Within PET-OMat-S (machine-learned potential), MgS3 (P-421m) (remark: doubtful: it relaxed to a cell whose proportions differ from the given one's by over 8%) is found to have a bulk elastic modulus of 17 GPa.
SnSi2O6 (C222) was studied in DFT (PBE), where its calculated E_gap equals 3.2 eV.